DFT results

amorphous Ge27Si8Se47.5Te17.6 by HSE06 hybrid DFT (remark: a learned potential made the glass) -> computed band gap (tail states excluded) 1.824 eV
amorphous Hf54Zr20Y15Si11 oxynitride with 35% N by r²SCAN+rVV10 (remark: a learned potential made the glass) -> average Born dynamical charge of hafnium 4.79 e, average Born dynamical charge of nitrogen -3.10 e, average Born dynamical charge of oxygen -2.57 e, average Born dynamical charge of silicon 3.43 e, average Born dynamical charge of yttrium 4.00 e, average Born dynamical charge of zirconium 4.89 e
amorphous ZrSiO4, Ge on Si's site by HSE06 hybrid DFT (remark: this method failed its lab check; a learned potential made the glass; the carrier often lies away from the defect) -> standard deviation of the (+1/0) trap level above EV among sites 0.28 eV
amorphous Si85B8Zr7 oxynitride with 37% N by r²SCAN+rVV10 (remark: a learned potential made the glass) -> material density 2.711 g cm⁻³, E-modulus 109.765 GPa, mean coordination of the cations 3.991, average bond length 1.700 Å, formation energy per atom -2.176 eV atom⁻¹